Computed values

| Crystal | Space group | System | Method | Remark | Result |
|---|---|---|---|---|---|
| Ge$_2$TeSe$_4$S$_2$ | C2, No. 5 | - | DFT-LDA | without LO-TO splitting | highest zone-center phonon 315 cm-1 |
| ordered Mg$_{0.25}$Zn$_{0.75}$O | P$\bar{4}$m2, No. 115 | (001) in-plane biaxial strain of +3%, no out-of-plane cell relaxation | rigid-ion Morse (force field) | - | energy relative to the unstrained cell 17.97 meV/atom; mean in-plane stress, positive in tension 7.586 GPa |
| CdBeSeTe | P3m1, No. 156 | - | HSE06 hybrid DFT | - | calculated band gap 1.29 eV |
| TlInSeBr$_6$ | I$\bar{4}$, No. 82 | - | DFT-LDA | doubtful: the cell and its end members may not have kept one structure | energy of mixing from Tl2SeBr6 and In2SeBr6 in the I4/m structure 0.063 meV/atom |